Calculations on Sr<sub>2</sub>AgBi (space group P4/mmm, tetragonal) (started as P4/mmm (form 2)) with RPA@r2SCAN yield a ΔE relative to P4/mmm (form 1) of -63.42 meV per atom.

Calculations on La<sub>2</sub>Zn<sub>5</sub>In<sub>3</sub> (space group P-4m2, tetragonal) with r2SCAN (remark: doubtful) yield an electronic density of states near the Fermi level (within about 0.2 eV) of 0.317 states/eV per atom.

Calculations on In5Ga3Se8 (space group P3m1) (+2% uniaxial strain along [11-20], other dimensions held) with r2SCAN+D3(BJ) yield a strain energy of 2.497 meV per atom and a uniaxial normal stress (compression negative) of 1.486 GPa.

Calculations on CO<sub>2</sub> (space group Pnma, orthorhombic) with HSE06+D3 yield a b-axis lattice constant of 5.291 angstrom, a cell parameter along the c axis of 3.783 angstrom, a mass density of 1.590 g/cc, an average nearest-neighbor distance ⟨d<sub>NN</sub>⟩ of 1.162 angstrom, a minimum distance from O to its nearest neighbors of 1.162 angstrom and a distance from O to its farthest first-shell neighbor of 1.163 angstrom. Experimentally, CO2 (dry ice, Pa-3) has a density of 1560 kg/m³.

With r2SCAN, we obtain for Au2 Br4 K1 Rb5 (space group C2/m) (remark: doubtful) a hole eff. mass (directional harmonic avg.) of 2.612 m_0.

With BEEF-vdW, we obtain for SnBiAs2 (space group R3m) a volume per atom of 29.3 Å^3/atom.

With PBEsol, we obtain for Ag<sub>13</sub>In<sub>3</sub> (space group Amm2, orthorhombic) a bulk modulus B of 107 GPa.

Calculations on CTe<sub>2</sub> (space group Pnma, orthorhombic) with r2SCAN+D3(BJ) yield a mass density of 4.254 g/cc, an average nearest-neighbor distance ⟨d<sub>NN</sub>⟩ of 1.906 angstrom, a b-axis lattice constant of 7.164 angstrom, a cell parameter along the c axis of 6.371 angstrom and an average first-shell bond length around the Te site of 1.906 angstrom.